Computed values

According to r2SCAN+rVV10, PdRh₃Ba₈ (R3̄m, no. 166) has an exfoliation energy of 27.6 meV/Å^2, an energy of exfoliation of 163 meV atom⁻¹, a monolayer DOS at EF of 0.57 per eV per atom, a single-layer work function Φ of 2.27 eV and an out-of-plane distance between a layer's outermost nuclei of 3.24 angstrom. At the r2SCAN+rVV10 level, NiBa (P6₃/mmc, no. 194) shows an exfoliation energy of 38.8 meV/Å^2, an energy of exfoliation of 147 meV atom⁻¹, a monolayer DOS at EF of 0.52 per eV per atom, a single-layer work function Φ of 2.76 eV and a net magnetic moment of the monolayer of 0.71 μB per formula unit. According to r2SCAN+rVV10, In₂Se₂S (C2/m, no. 12) has an exfoliation energy of 16.1 meV/Å^2, an energy of exfoliation of 43 meV atom⁻¹, an IE (monolayer) of 6.46 eV and a monolayer electron affinity χ of 4.52 eV. At the r2SCAN+rVV10 level, VCr₂Te₆ (C2/m, no. 12) shows an exfoliation energy of 24.1 meV/Å^2, an energy of exfoliation of 100 meV atom⁻¹, a monolayer DOS at EF of 0.30 per eV per atom, a single-layer work function Φ of 5.32 eV and a net magnetic moment of the monolayer of 6.35 μB per formula unit. At the r2SCAN+U+rVV10 level, TiAuF₆ (P1̄, no. 2) shows an exfoliation energy of 22.8 meV/Å^2, an energy of exfoliation of 78 meV atom⁻¹ and an IE (monolayer) of 8.37 eV. According to r2SCAN+rVV10, ZrRb₂Br₈ (C2/m, no. 12) has an exfoliation energy of 7.2 meV/Å^2, an energy of exfoliation of 51 meV atom⁻¹, an exfoliation energy from a more stable stacking of 9.6 meV/Å^2 and an IE (monolayer) of 7.21 eV. According to r2SCAN+rVV10, ZrI₂ (P2₁/m, no. 11) has an exfoliation energy of 15.5 meV/Å^2, an energy of exfoliation of 66 meV atom⁻¹ and an IE (monolayer) of 4.33 eV. According to r2SCAN+rVV10, GdHIF (R-3m) has an exfoliation energy of 15.5 meV/Å^2, an energy of exfoliation of 26 meV atom⁻¹, an IE (monolayer) of 6.44 eV and a monolayer electron affinity χ of 3.67 eV.